First-principles data

Ag3Ga2Ti5 (space group P3m1) by PET-OMat-S (machine-learned potential) => lowest optical phonon at the zone centre (negative if imaginary) 29.34 cm⁻¹